HISS run on orthorhombic perovskite ZnGeO3, phosphorus replacing oxygen (4-fold site), 1 in 24 finished: theoretical maximum gap around the Fermi energy = 2.460 eV, theoretical E_gap (HOMO-LUMO) = 2.460 eV, total spin moment m_s of the cell = 1 Bohr magnetons, maximum site-projected spin moment = 0.390 Bohr magnetons
r2SCAN run on V-Rh compound V3Rh7 [#12], (110) surface plane, 14.5 Å film finished: surface energy per unit area = 2.74 J m-2
r²SCAN+rVV10 run on Y-Rh-Ni compound Y3RhNi [#11], (010) surface plane, 7.9 Å film finished: surface energy per unit area = 1.38 J m-2
r²SCAN+SOC run on Ta3WMo [C2/m] (remark: doubtful: it includes the strain energy of another functional's geometry) finished: ΔE_f = -0.14 eV atom⁻¹